First-principles data

With HSE, we obtain for Mg10(CN2)9BrCl (P2/m) a calculated band gap Eg of 3.88 eV.
With r²SCAN, we obtain for Fe2Co3Pd6Sn (P4/mmm) a formation energy per atom of -0.23 eV atom⁻¹.
With Boltzmann equation in PET-MAD, on a structure that the potential relaxed and DFT didn't, we obtain for In5As3P2 (C2) (temperature: 300) a coherence (tunnelling) conductivity normalised to total κL at 300 K (BTE, MLIP force constants) of 0.41 %, a MLIP-BTE ratio of four-phonon to total scattering for heat-conducting modes at T = 300 K of 19.1 %, a phonon mean free path at 50% cumulative lattice thermal conductivity at 300 K (BTE, machine-learning potential) of 812.4 nm, an a-axis lattice thermal conductivity at 300 K (BTE, machine-learned potential) of 30.13 W/mK, a phononic thermal conductivity κph parallel to the crystallographic b axis at 300 K from the BTE with a machine learning potential (MLP) of 25.19 W/mK and a κL,c(300 K) from MLIP + phonon BTE of 31.07 W/mK.
Calculations on NaMgSiTeSe2 (C2/m) with r²SCAN yield a volumetric mass density of 3.94 g/cm3, a formation energy ΔEcp relative to the most competing phases of 6 meV/atom and a cohesive energy per atom of 3.44 eV atom⁻¹.
With r²SCAN, we obtain for Cr2GeO6 (Pmn21) (remark: the magnetic order is undecided) a net magnetic moment μ of 0.44 μB/atom.
Calculations on Hf2PbC (P63/mmc) with r²SCAN yield a V/N of 17.9 Å^3/atom.
With HSE, we obtain for Si9C9F (P3m1) a calculated band gap Eg of 1.82 eV.
Calculations on Li3Cu2Al3Se6I2 (I-43m) with HSE yield a calculated lowest direct bandgap of 2.95 eV.